Simulation summary

| Formula | Case | Functional | Remark | ¹¹⁵In isotropic hyperfine coupling constant [MHz] | ¹¹⁵In hyperfine coupling tensor principal component (smallest in magnitude) [MHz] | ¹¹⁵In hyperfine interaction along the principal axis of second-strongest coupling [MHz] | Largest-magnitude principal value of the ¹¹⁵In hyperfine tensor [MHz] |
|---|---|---|---|---|---|---|---|
| amorphous form of InGaZnO₄ | In atom (neighbours O at 2.08, 2.10, 2.23, 2.26 and 2.28 Å; nearest metal Zn at 3.03 Å; 6.22 Å from the defect) at an O vacancy holding one H (charge 0; as H on metal; the missing O was bonded to 1 Ga and 2 Zn; nearest metals Ga at 1.9 Å, Zn at 1.9 Å, Zn at 2.2 Å, Zn at 3.4 Å and Ga at 3.8 Å) | HSE06 on r²SCAN geometries | not checked against measurements; a learned potential made the glass; it may ionize in a larger cell; this method's Ga and In couplings were 30 to 70% too small in two measured radicals; the isotropic part lacks core polarization; this form is never the stable one in HSE06 | 55.8 | 55.5 | 55.5 | 56.4 |